ZnRuNiTi (Pmmm, no. 47) by r2SCAN meta-GGA => electron occupation of the 3d subshell per zinc atom 9.9, Zn 3d-band center vs. EF (occupied states) -7.35 eV
Ru5ZrSc2B2 (P4/mbm, no. 127), Mössbauer hyperfine parameters of 99Ru by r2SCAN meta-GGA => mean isomer shift δ with respect to metallic ruthenium -0.17 mm/s
Rh7Sc4Si6 (Im-3m, no. 229) by r2SCAN meta-GGA => distance between the nearest rhodium and silicon atoms 2.46 Å, distance between the nearest scandium and rhodium atoms 2.83 Å
CrHg2F2 (P4/mbm, no. 127) by r2SCAN+rVV10 => net magnetization 0.0 μ_B/atom